Formula & Space group & System & Method & Remark & Result \\
\hline
Nb12Al3Sn & Pmmm & Nb_{Al}⁰ (site 2 of 2), 32-atom cell & GGA-PBEsol & - & density of states within about 0.4 eV of the Fermi level 1.050 states/eV per atom \\
ordered SnS1.5Te0.5 & P1 & Se_{Te} (site 1 of 2), 1 in 4 & r²SCAN & - & density of states within about 0.4 eV of the Fermi level 0.108 states/eV per atom \\
La2MnIr3 & R-3m & Ag_{Ir}, 1 in 12 & HSEsol & - & density of states within about 0.4 eV of the Fermi level 0.497 states/eV per atom; spin polarisation near the Fermi level 0.95 %; net spin moment of the cell 16.6 μB; largest spin moment on one atom 4.173 μB \\
Pt6NbAl8 & Cm & middle pair & BEEF-vdW & - & density of states within about 0.4 eV of the Fermi level 0.325 states/eV per atom \\
Hf2Zn3Ga & Pmm2 & Au_{Zn} (next to 2 Ga and 1 Zn), 1 in 18 & GGA-PBEsol & - & density of states within about 0.4 eV of the Fermi level 0.469 states/eV per atom \\
Y2Ge & P31m & V_{Ge}⁰ (site 2 of 2), 27-atom cell & GGA-PBEsol & - & density of states within about 0.4 eV of the Fermi level 1.293 states/eV per atom \\
Ba3Pt7Sn2 & C2/m & V_{Ba}⁰ (20-fold site), 36-atom cell & r²SCAN & - & density of states within about 0.4 eV of the Fermi level 0.387 states/eV per atom \\
Ca2MgCu4Si3 & C222 & - & r²SCAN-L & - & density of states within about 0.4 eV of the Fermi level 0.405 states/eV per atom \\
HfTaB4 & P6/mmm & neutral Hf-on-Ta antisite, 54-atom cell & LDA & - & density of states within about 0.4 eV of the Fermi level 0.211 states/eV per atom \\
TiPt4S3Se7 & Cm & Sb_{Se} (site 5 of 7), 7.14% Sb & rev-vdW-DF2 & - & density of states within about 0.4 eV of the Fermi level 0.221 states/eV per atom \\
Ti2MoSb & P4/mmm & Zr_{Ti}, 1 in 16 & AM05 & - & density of states within about 0.4 eV of the Fermi level 0.736 states/eV per atom \\
RuCo2Cu & P4/mmm & neutral Ru-on-Cu antisite, 32-atom cell & BEEF-vdW & - & density of states within about 0.4 eV of the Fermi level 1.181 states/eV per atom; spin polarisation near the Fermi level -30.26 %; net spin moment of the cell 34.29 μB; largest spin moment on one atom 1.641 μB \\
TaNbWCo9 & Amm2 & neutral W-on-Co antisite (next to 8 Co, 2 Nb, 1 Ta and 1 W), 24-atom cell & r²SCAN & - & density of states within about 0.4 eV of the Fermi level 0.779 states/eV per atom \\
Ba4GeP & P4/mmm & neutral P vacancy, 24-atom cell & r²SCAN & doubtful: the average over energy may be far from the value at the Fermi level itself, and can even change the other way & density of states within about 0.4 eV of the Fermi level 0.635 states/eV per atom \\
BaLaO & P4/nmm & Se_{O}, 1 in 8 & GGA-PBEsol & doubtful: a reported test of magnetic order or of stability may not show what is said of it & density of states within about 0.4 eV of the Fermi level 1.119 states/eV per atom \\
NbTi2Si2C5 & P3m1 & N substituting for C (next to 3 Si and 1 Ti), 1 in 15 & GGA-PBEsol & - & density of states within about 0.4 eV of the Fermi level 0.346 states/eV per atom \\
TiPtTe4 & P-3m1 & Bi substituting for Pt, 1 in 4 & rev-vdW-DF2 & - & density of states within about 0.4 eV of the Fermi level 0.534 states/eV per atom \\
La3Ru2Sn7 & P2/m & Sb_{Sn} (site 3 of 4), 1 in 14 & rev-vdW-DF2 & - & density of states within about 0.4 eV of the Fermi level 0.583 states/eV per atom \\
ordered TaW0.5Mo0.5C2 & P3m1 & Nb_{Ta} (site 1 of 2), 1 in 8 & HSE & - & density of states within about 0.4 eV of the Fermi level 0.363 states/eV per atom \\
cubic quadruple perovskite Mn7CdO12 & - & - & r²SCAN+rVV10 & - & density of states within about 0.4 eV of the Fermi level 0.149 states/eV per atom; spin polarisation near the Fermi level 99.78 %; largest spin moment on one atom 3.539 μB \\
TiCoAl & I4mm & V_{Co}⁰, 27-atom cell & r²SCAN+rVV10 & - & density of states within about 0.4 eV of the Fermi level 0.877 states/eV per atom \\
ordered Zr0.5Ti0.5N & P4mm & Sn_{Ti} (site 2 of 4), 12.5% Sn & HSE & - & density of states within about 0.4 eV of the Fermi level 0.336 states/eV per atom \\
ordered SrZn2In0.5Al1.5 & P-4m2 & Al_{i}⁰, 30-atom cell & HSE & - & density of states within about 0.4 eV of the Fermi level 0.277 states/eV per atom \\
Rb2LiVBr6 & P-3m1 & Li_{i}⁰, 30-atom cell & GGA-PBEsol & - & density of states within about 0.4 eV of the Fermi level 0.372 states/eV per atom; spin polarisation near the Fermi level 100 %; net spin moment of the cell 7 μB; largest spin moment on one atom 2.116 μB \\